Formula, Space group, Case, Functional, Surface energy [J/m2]
Be2 Hf1 Ni4 Si2, P4/mmm, "(001) facet, alternative slab cut, spin polarization off", r²SCAN, 2.31
ThNi2RuBe2, Cmmm, "(111) surface, no spin", r²SCAN, 2.15